Computed values

[r2SCAN-D4//ωB97X-D3(BJ)] gas-phase dissociative electron attachment e⁻ + GeCl2(NMe2)2 → GeCl2(NMe2)⁻ + NMe2 (remark: not checked against measurements): 0 K thermochemical limit for the reaction = -0.24 eV